Simulation summary

crystal, symmetry, system, theory, plasma energy of the free electrons [eV], lab value
calcium diantimonide (CaSb2), P21/m, -, "r²SCAN, from the optical spectrum", 1.89, -
Li2MgIn2, R-3m, -, "r²SCAN, from the optical spectrum", 5.14, -
Na20Sr6P3, P-3, "wavelength: 633, thickness: 10", "r²SCAN, from the optical spectrum", 3.78, -
LuMgRh2, Fm-3m, -, "r²SCAN+rVV10, from the optical spectrum", 5.67, -
Zr2AlC MAX phase, -, -, "r²SCAN, from the optical spectrum", 3.91, -
Ca2GaN, Cmcm, -, "r²SCAN+rVV10, from the optical spectrum", 2.67, -
NbSe3, Immm, -, "r²SCAN+rVV10, from the optical spectrum", 4.56, NbSe3 (P21/m): plasma energy = 1.15 eV (along chain direction)
ThPtP, P-6m2, "wavelength: 633, thickness: 10", "PBEsol, from the optical spectrum", 3.73, -
CoIrB2, Pmc21, -, "r²SCAN, from the optical spectrum", 1.71, -
CaNiGa2, Cmcm, -, "r²SCAN, from the optical spectrum", 4.90, -
CaCuGa, Pnma, -, "r²SCAN, from the optical spectrum", 4.15, -
BaCd2Pb2, I4/mmm, "wavelength: 532, thickness: 10", "PBEsol, from the optical spectrum", 5.56, -
CaGe4Sb3Te2, R-3m, -, "r²SCAN, from the optical spectrum", 3.56, -
KPt2As2, C2/m, -, "r²SCAN+rVV10, from the optical spectrum", 3.88, -
Cs2AgCl4, I4/mmm, -, "r²SCAN, from the optical spectrum", 1.77, -
Li2IrSi3, P63/mmc, -, "r²SCAN, from the optical spectrum", 4.24, -
Ca2Mg2Hg, I4/mmm, -, "r²SCAN, from the optical spectrum", 5.49, -
BaHg2In6, P4/mmm, -, "r²SCAN+rVV10, from the optical spectrum", 5.23, -
YBF, Cmcm, -, "r²SCAN+rVV10, from the optical spectrum", 4.15, -
Ba2Pt9B6, P6/mmm, -, "r²SCAN, from the optical spectrum", 4.26, -
Hg3WF6, P-31m, -, "r²SCAN, from the optical spectrum", 2.20, -
Nb4C3, Pm-3m, -, "r²SCAN, from the optical spectrum", 4.28, -
Cs3Te2Cl2, I4/mmm, -, "r²SCAN+rVV10, from the optical spectrum", 4.47, -
RbNaAu, Pnma, -, "r²SCAN, from the optical spectrum", 2.49, -